| formula | system | method | remark | barrier for a neighbouring Ta atom to hop in [eV] |
|---|---|---|---|---|
| Ta vacancy in amorphous Ta50Si20N30 | site-averaged | PBEsol on r2SCAN geometries | not checked against measurements; a learned potential made the glass; sites were chosen for an easy hop of the host's atom | 1.72 |